Simulation summary

Task: estimate the PBEsol+DMFT at 600 K with U = 10 eV, J = 1.3 eV and a fixed double counting result for Co2PdS4 [R3m] (u: 10.0, j: 1.3, double counting: fixed, bands: pbesol, kelvin: 600).
Answer: magnetic ions' share of the states at the poorer edge of the gap by DMFT, taken as 0 if there is no gap or a wide band sets it 0.00 %

Task: estimate the r2SCAN+rVV10 result for Se5 Sn3 [Pm].
Answer: density 5.88 g/cm³, energy above competing phases 15 meV/atom, cohesive energy 3.43 eV/atom and states at Fermi level 0.15 per eV per atom

Q: What does r2SCAN+U give for Cu3 O10 Re2 [R-3m]?
A: The calculated least direct gap is 1.78 eV.

Q: What does HSE06 hybrid DFT give for Hf1 La2 O7 Tc1 [C222₁]?
A: The calculated least direct gap is 3.13 eV.